{"formula": "unsupported (111) nanosheet comprising 10 cationic layers of orthorhombic Pca21-Hf0.5Zr0.5O2", "case": "polar axis c, Hf and Zr in alternate planes, bare", "xc": "r²SCAN+rVV10", "remark": "not checked against measurements; includes the effect of the field from its faces' net charge", "excess energy per surface area (mean of both faces, relative to the crystal) [J/m²]": 1.818, "energy relative to the bulk monoclinic (P21/c) phase [meV per cation]": 296.2}
{"formula": "unsupported (011) nanosheet comprising 8 cationic layers of orthorhombic Pca21-ZrO2", "case": "polar axis c, at -1.5% biaxial strain, bare", "xc": "r²SCAN on r²SCAN+rVV10 geometries", "remark": "not checked against measurements; includes the effect of the field from its faces' net charge; it may have no barrier to the lower form; only metastable", "excess energy per surface area (mean of both faces, relative to the equally strained crystal) [J/m²]": 1.844, "energy relative to the bulk monoclinic (P21/c) phase without strain [meV per cation]": 601.1}